Calculated properties

IrCo₅Ag₂ (Amm2, orthorhombic) | hybrid DFT (HSE06) | density of states within about 0.2 eV of the Fermi level: 0.274 states/eV per atom | spin polarisation near the Fermi level: -35.32 % | largest spin moment on one atom: 2.274 μB
ZrSnS₂Se₂ (C2/m, monoclinic) | DFT (r2SCAN) | density of states within about 0.2 eV of the Fermi level: 0.126 states/eV per atom
LaPt₃ (Pm3̄m, cubic) | AM05 | density of states within about 0.2 eV of the Fermi level: 0.611 states/eV per atom | mean Fermi velocity: 4.363 10⁵ m/s
Rh₄CuAl₅ (P4/mmm, tetragonal), +1.2% biaxial strain parallel to (001) | LAK (remark: doubtful) | density of states within about 0.2 eV of the Fermi level: 0.251 states/eV per atom